DFT results

anatase TiO2 with 1 Sc for Ti and 1 Ta for Ti in 8 formula units, lowest arrangement found, stress-free
functional: DFT (PBEsol)
remark: the same calculation in r2SCAN+rVV10 missed its lab check; these methods wrongly put other TiO2 phases below rutile
energy relative to rutile: -61.1 meV per formula unit

silicon, germanium-vacancy complex (Ge_Si–Va_Si), most favourable atomic arrangement for each defect charge
functional: HSE06 hybrid DFT
remark: the spin is unsure
P_min (q = -1, E_F at VBM), lowest principal value of the elastic dipole tensor P_ij (P > 0 for expansion): -23.2 eV
middle of the three eigenvalues of the elastic dipole P, charge state q = -1, Fermi level pinned at the VBM, P > 0 for expansion: -8.8 eV
P_1 in the -1 charge state for E_F = E_v (elastic dipole principal values ordered P_1 ≥ P_2 ≥ P_3, positive for dilatation of the crystal): -2.0 eV